| Crystal | Space group | Method | Effective mass of electrons [mₑ] |
|---|---|---|---|
| Tl2Pb2Te3 | #12 | r2SCAN+rVV10 | 0.17 |
| Ni2In-type SrF2 | P63/mmc | DFT (r2SCAN) | 0.51 |
| KCu2Sc3Se6 | #12 | DFT (r2SCAN) | 0.93 |
| Sr2LaBiO6 | #148 | DFT (r2SCAN) | 0.74 |
| AlVO4 | I-4 | DFT (r2SCAN) | 4.70 |
| Zn2Ni3O8 | C2/m | r2SCAN+U | 1.70 |
| Mg5NpN5 | #12 | DFT (r2SCAN) | 3.50 |
| CdCl2·H2O | Cmcm | r2SCAN+rVV10 | 0.41 |
| Ba4GdCo3O12 | #8 | r2SCAN+U | 11.00 |
| Ac2HfN2Se2 | I4/mmm | DFT (r2SCAN) | 0.36 |
| strontianite (SrCO3) | - | DFT (r2SCAN) | 1.00 |
| FeAsO4 | #2 | r2SCAN+U | 25.00 |